Formula; Space group; System; Theory; Result
AlCu4Y; F-43m; using the ScCu4Al cell parameters; DFT-r2SCAN; "⟨dNN⟩ 2.564 angstrom; average distance from the Y site to its 16 nearest neighbors 2.891 angstrom"
CuPtTiMg; F-43m; using the MgTiPtPd cell parameters; DFT-r2SCAN; "⟨dNN⟩ 2.725 angstrom; average distance from the Cu site to its 8 nearest neighbors 2.725 angstrom"
ordered PtTeS0.25Se0.75; Cm; using the Sn4Te4SSe3 cell parameters; rVV10; "⟨dNN⟩ 2.679 angstrom; average distance from the Pt site to its 6 nearest neighbors 2.738 angstrom"
La3As2Bi; P-3m1; using the Y3As2Bi cell parameters; DFT-PBEsol; "⟨dNN⟩ 2.921 angstrom; average distance from the La site to its 6 nearest neighbors 2.956 angstrom"
gamma-TeO2; P212121; shear strain of +3% between the [010] and [001] directions; DFT-r2SCAN; "⟨dNN⟩ 1.875 angstrom; minimum first-shell coordination distance d_min of O 1.855 angstrom; distance from O to its farthest first-shell neighbor 2.083 angstrom"
VZrTaN3; P-6; using the TaNbVN3 cell parameters; DFT-r2SCAN; "⟨dNN⟩ 2.083 angstrom; average distance from the Zr site to its 3 nearest neighbors 2.105 angstrom"
AlGa5P4As2; P3m1; +2% axial strain along [11-20] at fixed cross-section; DFT-HSE06; "⟨dNN⟩ 2.357 angstrom; minimum first-shell coordination distance d_min of Al 2.412 angstrom; distance from Al to its farthest first-shell neighbor 2.534 angstrom"
ordered Hf0.5Ti0.5GeO4; Cmm2; using the HfSnGe2O8 cell parameters; DFT-r2SCAN; "⟨dNN⟩ 1.934 angstrom; average distance from the Ti site to its 6 nearest neighbors 1.995 angstrom"